Calculated properties

With DFT (PBEsol), we obtain for BiY$_{2}$S (Fd$\bar{3}$m) a computed VBM–CBM gap of 0.00 eV.

With optB88-vdW, we obtain for Sn$_{3}$VS$_{7}$Se (P3m1) a computed VBM–CBM gap of 0.00 eV.

Calculations on β-PbO2 (P42/mnm) with DFT (LDA) yield a computed VBM–CBM gap of 0.00 eV. Experimentally, it has an optical gap of 1.7 eV (β).

Calculations on Fe6AlGe (P4/mmm) with WC yield a computed VBM–CBM gap of 0.00 eV.

Calculations on Cr$_{10}$WRe (P$\bar{1}$) (ε$_{biax}$ = +1% in the (001) plane) with HSEsol yield a computed VBM–CBM gap of 0.00 eV.

With GAM, we obtain for TiNb$_{2}$Pb$_{3}$O$_{9}$ (P$\bar{3}$m1) a computed VBM–CBM gap of 0.00 eV.

With BEEF-vdW, we obtain for Al$_{4}$NP$_{2}$Sb (Amm2) (sheared by +4.5% between the [010] and [001] axes) a computed VBM–CBM gap of 0.00 eV.

With GW (G₀W₀@r2SCAN), we obtain for C$_{7}$Cl$_{5}$N (Pc) a computed VBM–CBM gap of 5.45 eV.

Calculations on AgAuLa$_{2}$Mg$_{4}$ (Amm2) with hybrid DFT (HSE06) yield a computed VBM–CBM gap of 0.00 eV.

Calculations on Sn$_{2}$TiS$_{6}$ (P$\bar{3}$1m) (lattice fixed to that of HfSn$_{2}$S$_{6}$) with hybrid DFT (HSE06) yield a computed VBM–CBM gap of 0.97 eV.

With GAM, we obtain for TaNb4 (C2/m) (on the lattice of ZrNb4) a computed VBM–CBM gap of 0.00 eV.

With HSEsol, we obtain for Nb9AsO25 (P4/n) (+3% uniaxial strain along [110]) a computed VBM–CBM gap of 3.66 eV.

With DFT (PBEsol), we obtain for WCrZr$_{10}$ (P$\bar{1}$) a computed VBM–CBM gap of 0.00 eV.

Calculations on Bi$_{2}$Sr$_{2}$O$_{7}$ (C2/m) (lattice fixed to that of Ba$_{2}$Bi$_{2}$O$_{7}$) with WC yield a computed VBM–CBM gap of 0.76 eV.

With DFT (PBEsol), we obtain for GaKSe$_{2}$ (I$\bar{4}$2d) (lattice fixed to that of KInSe$_{2}$) a computed VBM–CBM gap of 1.52 eV.

Calculations on InLi$_{6}$Ba$_{2}$ (P$\bar{3}$m1) (uniaxial [0001] strain of +3%, laterally clamped) with HISS yield a computed VBM–CBM gap of 0.00 eV.

Calculations on K2PuCl6 (C2/m) with hybrid DFT (HSE06) yield a computed VBM–CBM gap of 3.04 eV.

Calculations on ReRh$_{3}$As$_{4}$ (Pm) with r2SCAN+SOC yield a computed VBM–CBM gap of 0.00 eV.

With hybrid DFT (HSE06), we obtain for CdMgCa$_{4}$P$_{2}$As$_{2}$ (Cm) (ε$_{biax}$ = +1% in the (001) plane) a computed VBM–CBM gap of 1.98 eV.

With DFT (r2SCAN), we obtain for L12 Rh$_{3}$V (ε$_{biax}$ = +0.8% in the (001) plane) a computed VBM–CBM gap of 0.00 eV.

Calculations on PtNiMo$_{5}$Ti (Pmm2) (lattice fixed to that of TiTa$_{5}$NiPt) with r2SCAN+rVV10 yield a computed VBM–CBM gap of 0.00 eV.

With hybrid DFT (HSE06), we obtain for BiNiPd$_{6}$ (P4/mmm) (uniaxial [001] strain of -1%) a computed VBM–CBM gap of 0.00 eV.

With DFT (r2SCAN), we obtain for SnGe$_{4}$Si$_{7}$ (P3m1) a computed VBM–CBM gap of 0.00 eV.

With LAK, we obtain for BiLa$_{3}$Se$_{2}$ (P$\bar{3}$m1) (pressure: 1.5 GPa) a computed VBM–CBM gap of 0.00 eV.